Simulation summary

Within LAK on r2SCAN geometries, an O atom (bonded to 3 Ga; 2.78 Å from the defect) at an O vacancy holding one H (charge +1; as H on metal; the missing O was bonded to 3 Ga; nearest metals Ga at 1.7 Å, Ga at 1.8 Å, Ga at 2.6 Å, Ga at 3.3 Å and Ga at 3.4 Å) in Ga-Zn-O in the amorphous phase (Ga:Zn at. ratio 5:1) (remark: such values missed their lab check; a learned potential made the glass; includes a lasting rearrangement of the glass) is found to have a quadrupole coupling C_Q of ¹⁷O of 5.58 MHz.
A defect pair of a vacant B site and O incorporated on the N sublattice (Vac_B–O_N) in hexagonal BN (at the measured lattice, charge 0, C2v symmetry, atom: the defect's O, with 2 B as neighbours) was studied in RPBE, where its single-atom (Einstein) wavenumber (stiffest axis, with all other atoms held) equals 919 cm-1.
a bilayer of MoSSe (Se-Mo-S from the bottom) on MoSSe (S-Mo-Se from the bottom) midway between AbA BcB and AbA CaC stacking (under a vertical pressure of 2 GPa, sites lettered from the bottom, anions in capitals) was studied in LDA (remark: not checked against measurements), where its energy (enthalpy) relative to AbA BcB stacking equals 31.95 meV per unit cell and its interlayer spacing between the facing atomic planes equals 3.029 Å.
SiH3CH3 adsorbed on Ru/Si-terminated CsCl-type RuSi(110) precovered with 2.1 tmm per nm² (0.97 nm² cell, tmm: trimethylenemethane) was studied in r2SCAN+rVV10//rev-vdW-DF2 (remark: the same calculation in rev-vdW-DF2 missed its lab check on clean surfaces; it may split as it lands), where its adsorption energy (negative if bound) equals -1.71 eV and its change in adsorption energy from the clean surface (positive if weaker) equals 0.15 eV.
Within rev-vdW-DF2, atomic I adsorbed on Ru(0001) precovered with 3.1 Me-amd per nm² (1.59 nm² cell, Me-amd: N,N'-dimethylacetamidinate) (remark: this method missed its lab check on clean surfaces) is found to have an adsorption energy (negative if bound) of -3.20 eV.
The etch step (*Si)2SiF2 + Cl(g) → (*Si)SiClF2 + *Si• (Cl• breaking the Si-Si back bond; once the site has reacted with 1 F2) on Si(100)-(2×1), with one F on each dimer atom (1.18 nm² cell) was studied in r2SCAN+rVV10 (remark: the path was followed in a higher electronic state; without the halogen atom's spin-orbit coupling), where its zero-point correction to the reaction energy (from the separated reactants to the product) equals 0.03 eV.
the gas-phase dissociative electron attachment e⁻ + ZrF4(NCMe) → ZrF3(NCMe)⁻ + F (NCMe: acetonitrile) was studied in ωB97M-V//ωB97X-D3(BJ) (remark: not checked against measurements), where its thermochemical threshold energy at 0 K equals 4.22 eV.
Within HSE06, H-adatom-decorated Y_W in isolated 1L 2H-WS₂ (remark: the same atoms are lower as another defect; such sites, shapes and spins missed their lab check) is found to have a distance from the Y atom to its nearest neighbour, S (charge +1) of 2.58 Å, a Bader charge of the Y atom (charge +1) of 1.78 e, a distance from the H atom to its nearest neighbour, S (charge +1) of 1.35 Å, a height of the H atom above the sheet's outer atomic plane (charge +1) of 1.23 Å, a Bader charge of the H atom (charge +1) of 0.10 e and a distance from the Y atom to its nearest neighbour, S (charge 0) of 2.57 Å.
A surface Ni atom (bonded to 9 Ni, and to Cl of the adsorbate; level with the adsorbate-free surface's top heavy atom; one of 3 alike) beside reacted MoO2Cl2 (split into ClMoO2 (on Ni) and Cl (on Ni)) on uncovered (111) face of nickel (coverage 1.20 per nm²) was studied in RPBE ΔSCF on r2SCAN+rVV10 geometries (remark: its lab check passed, but had no case like this; its calibration, in a metal, may not carry over; other products may be lower; about the mean of a spin-split line), where its core-level Ni 2p3/2 binding energy (from the Fermi level, calibrated to one measured line) equals 851.84 eV.
Within RPBE//rev-vdW-DF2, the reaction Co(acac)2* → Co(acac)* + acac* on Si-terminated CoSi2(111) precovered with 6.1 Co per nm² (1.49 nm² cell, acac: acetylacetonate) (remark: the barrier may be too high, as the path starts above the reactants' lowest state) is found to have an activation barrier from the adsorbed reactant of 0.63 eV, an energy of the transition state relative to the gas-phase reactant of 0.29 eV and an energy of the transition state less that on the clean surface, both relative to the gas of -0.74 eV.
SnAg₃ (space group #59) (D0a structure, axes b < c < a, in tension along [001], other stresses relaxed) was studied in r²SCAN, where its Young's modulus (at small strain) equals 65 GPa.
the gas-phase redistribution reaction SiH₂(CH₃)₂ + SiH₄ → 2 SiH₃CH₃ was studied in PW6B95-D3(BJ)//ωB97X-D3(BJ) (remark: not checked against measurements), where its reaction enthalpy at 298 K equals 1.9 kJ/mol.
wurtzite AlN doped with Zr (6.25% of cation sites), charge-compensated by cation vacancies (2.08% of cation sites) ((0001) film at +3% biaxial strain, one quasi-random Al44Zr3N48 cell, uniform polarization reversal through the layered hexagonal structure) was studied in r2SCAN+rVV10, where its mean travel of the anions relative to the cations equals 0.987 Å and its effective charge of an anion over its travel equals -3.06 e.
a Ga dangling bond (backed by three N) near the interface of SiO2 on the polar faces of GaN (0.7 Å into the GaN from interface 1, the Ga face, (0001), of GaN against SiO2, total charge 0, reaction: Ga• + NH3 → Ga-NH2 + H) was studied in r²SCAN (remark: one path at one site in one model; the released atom ends up bonded, not free; only one step of a longer route, starting from an intermediate; not checked against measurements), where its energy of the initial state relative to the neutral dangling bond alone and NH3 in the gas equals -1.40 eV, its energy of the transition state relative to the neutral dangling bond alone and NH3 in the gas equals 0.00 eV and its energy of the final state relative to the neutral dangling bond alone and NH3 in the gas equals -0.32 eV.
The band of the bend of OH bonded to Ge (one mode per cell) at the reacting site before the step Ge-O-H* + Hf(NMe2)4 → Ge-O-Hf(NMe2)3* + HNMe2 (earlier: GeCl4 binds at O-H and loses Cl as HCl, then H2O replaces the grafted group's Cl with OH, releasing HCl (three times)) on alpha-cristobalite SiO₂ (101) surface carrying 4.9 × 10¹⁴ single silanols/cm² (1.6 nm² cell) was studied in rev-vdW-DF2 (remark: such values missed their lab check in r2SCAN+rVV10), where its harmonic wavenumber equals 1274 cm-1.
A defect pair of Nb incorporated on the Zr sublattice and Ga incorporated on the Zr sublattice (Nb_Zr–Ga_Zr) in monoclinic ZrO₂ (charge -1, spin 1/2, about C1 symmetry, nucleus: Zr with 7 O at 2.06 to 2.27 Å, 3.43 Å from the atom with the most spin) was studied in r2SCAN on HSE06 geometries (remark: not checked against measurements), where its quadrupole coupling eQVzz/h of ⁹¹Zr equals -23.0 MHz.
the aqueous cleavage of the Si-N bond of SiCl(OH)2-NHSiH3 (a cluster model of nitride with leftover Cl) by H2PO4⁻ (3 further explicit waters, etchant at 1 mol/L, associative path) was studied in ωB97M-V/SMD//B3LYP-D4 (remark: this method missed its lab check), where its electronic energy of the reactant complex relative to the separated reactants equals -52.0 kJ/mol, its electronic energy of the first transition state relative to the separated reactants (Si-O forms) equals -52.2 kJ/mol, its electronic energy of the first intermediate relative to the separated reactants (adduct) equals -60.9 kJ/mol, its electronic energy of the second transition state relative to the separated reactants (H transfer) equals -36.2 kJ/mol, its electronic energy of the second intermediate relative to the separated reactants (adduct) equals -84.8 kJ/mol and its electronic energy of the third transition state relative to the separated reactants (Si-N breaks) equals -56.1 kJ/mol.
Within r2SCAN+rVV10, the removal of one surface atom as CuF(g) on initially bare Cu(100), after adsorbing 23.7 F per nm² (1.01 nm² cell) (remark: not checked against measurements; a rebuilt layer, which a real surface needn't reach; an upper bound) is found to have a removal energy (at the easiest site found, with any ligands taken from the surface) of 3.65 eV.
K on Zn's site in MgZnSe2 (space group P-4m2) (an ordered alloy, in the growth that favours it most, with chemical potentials relative to the elements of -2.2 eV for K and -1.53 eV for Zn) was studied in r2SCAN+rVV10 with HSE06 band edges + a polaron self-interaction correction (remark: not converged with the cell's size; not checked against measurements), where its formation energy with Fermi level at valence band top (charge 0) equals 2.03 eV.
Be/Ti co-doped zinc-blende GaN (4.17% Be and 4.17% Ti, as fractions of cation sites) (stress-free, one quasi-random Ga44Be2Ti2N48 cell) was studied in r²SCAN (remark: not checked against measurements), where its lattice constant a equals 4.484 Å.
The etch step *Ga + *OH + HCl(g) → *Ga-Cl + H2O(g) (HCl turning OH into H2O) on OH-on-Ga, H-on-As terminated GaAs(110) at one adsorbate per top atom (1.35 nm² cell) was studied in r2SCAN+rVV10 (remark: the surface is metastable, as it has a lower form), where its length of the new Ga-Cl bond in the product equals 2.20 Å.
substitutional nitrogen (N_O) near the interface in an amorphous SiO₂-on-InGaZnO₄ stack, both layers amorphous (2.5 Å into the amorphous InGaZnO4 from interface 1, at a site bonded to 1 Ga + 1 In + 1 Zn) was studied in HSE06 (remark: one site in one model; the glass itself may hold the carrier; includes a wider rearrangement of the stack; not converged with the cell's size; this method missed its lab check; includes rebonding), where its mass-weighted displacement ΔQ between the charge states (+2/-1) equals 28.2 amu^½ Å.
Within RPBE, 2-atom Pd nucleus on an Al(111) substrate (lowest form found, unreacted with the surface) (remark: the same calculation in r2SCAN+rVV10 missed its lab check) is found to have a binding energy per atom against isolated adatoms (positive if bound) of 0.04 eV, an energy to detach one atom as an isolated adatom of 0.07 eV and a binding energy per atom against free atoms (positive if bound) of 3.74 eV.
Within rev-vdW-DF2, CH₃CH₂CH₃/NiAl(100) (Al-terminated) is found to have a C-C bond length within the adsorbate of 1.52 Å.